Formula & Symmetry & Case & Functional & Remark & Surface energy [J/m2] \\
\hline
RbAgS$_{3}$(001) slab & C2/c & t$_{film}$ = 10.5 Å & PBEsol & - & 0.1 \\
Zr$_{2}$Co$_{2}$Sn(110) slab & Cmmm & t$_{film}$ = 3.7 Å & MACE-MPA-0 (machine-learned potential) & - & 1.7 \\
TiBi$_{4}$(101) slab & P4/mcc & t$_{film}$ = 8.9 Å & HSE06 & doubtful: it includes the strain energy of another functional's geometry & 0.5 \\
ordered In$_{0.75}$Al$_{0.25}$As$_{0.5}$Sb$_{0.5}$(11$\bar{2}$0) slab & P3m1 & t$_{film}$ = 6.6 Å & LDA & doubtful: it includes the strain energy of another functional's geometry & 0.5 \\
Tl$_{2}$ReCl$_{2}$Br$_{4}$(001) slab & C2/m & t$_{film}$ = 17.7 Å & optB88-vdW & not the ground state; doubtful: it includes the strain energy of another functional's geometry & 0.2 \\
ordered Mg$_{0.25}$Cd$_{0.25}$Zn$_{0.5}$O(100) slab & I$\bar{4}$m2 & t$_{film}$ = 8.8 Å & PBEsol & - & 0.6 \\
CsZnAs(010) slab & C2/m & t$_{film}$ = 10.4 Å & LDA+U & doubtful: it includes the strain energy of another functional's geometry & 0.5 \\
Ba2CuN2 & I4/mmm & (100) surface, 6.0 Å film & r2SCAN & - & 1.0 \\
Au$_{3}$InAl(100) slab & P2$_{1}$/m & t$_{film}$ = 10.8 Å & PBEsol & doubtful: the cells may differ in a second way, such as a distortion that only some of them made, so their differences needn't come from the stated change & 0.7 \\
Zr$_{2}$AlSi$_{2}$(100) slab & Immm & t$_{film}$ = 7.7 Å & rev-vdW-DF2 & doubtful: it includes the strain energy of another functional's geometry & 1.9 \\
W$_{2}$MoCrN$_{4}$(11$\bar{2}$0) slab & P$\bar{6}$m2 & t$_{film}$ = 7.0 Å & SevenNet-0 (machine-learned potential) & - & 1.1 \\
WCuAl(11$\bar{2}$0) slab & P3$_{1}$12 & t$_{film}$ = 8.8 Å & PBEsol & - & 2.2 \\
Y3CuZn2 & P4/mmm & (101) surface, 13.2 Å film & PET-OMAD-S (machine-learned potential) & - & 1.2 \\
La2AgCu & Pmc21 & (110) surface, 3.7 Å film & PBEsol & - & 1.2 \\
TiNb7 & I4/mmm & (100) surface, 11.5 Å film & LDA & doubtful: it includes the strain energy of another functional's geometry & 2.3 \\
Cd$_{3}$SnSe$_{4}$(100) slab & I$\bar{4}$2m & t$_{film}$ = 9.4 Å & r2SCAN & - & 0.6 \\
Mn$_{3}$Fe$_{2}$Co$_{2}$(0001) slab & R$\bar{3}$m & t$_{film}$ = 13.9 Å & r2SCAN & - & 2.5 \\
Ti2W2C3 & C2/m & (010) surface, 7.6 Å film & PBEsol & - & 3.6 \\
LaFeSi$_{3}$(100) slab & I4mm & t$_{film}$ = 6.2 Å & PET-OMat-S (machine-learned potential) & - & 1.2 \\
Zr$_{2}$In(001) slab & C2/m & t$_{film}$ = 6.9 Å & r2SCAN & - & 1.5 \\
ZrGeO$_{4}$(110) slab & I4$_{1}$/amd & t$_{film}$ = 11.9 Å & r2SCAN & - & 1.3 \\
CaZr4Zn5 & P4/mmm & (110) surface, 9.5 Å film & r2SCAN+D3(BJ) & - & 1.7 \\
Li$_{6}$UO$_{6}$(10$\bar{1}$1) slab & R$\bar{3}$m & t$_{film}$ = 10.3 Å & r2SCAN & - & 0.5 \\
Pt$_{3}$Ni(110) slab & Pmmm & t$_{film}$ = 8.8 Å & LDA & doubtful: it includes the strain energy of another functional's geometry & 2.3 \\